Simulation summary

With r2SCAN+rVV10, we obtain for a top Hf atom (originally bonded to 6 F; already out on the surface, 6.3 Å from its lattice site) carrying 4 NMe2 (the surface has 4 F fewer) on HfO₂(1̄11) (monoclinic, fluorinated surface, 18.3 F/nm²) (in a rebuilt form of the surface, 1.31 nm² cell) (remark: includes a rearrangement of the surface; the surface has many rebuilt forms, and lower ones may exist; the surface is metastable, as it has a lower form) a q_Bader(Hf) of 2.51 e, a total net charge on the ligands (Bader) of -2.08 e, an outward displacement of the Hf atom of -0.30 Å, a minimum Hf-surface bond length of 2.23 Å and a number of bonds anchoring the hafnium atom to the surface that remain of 2.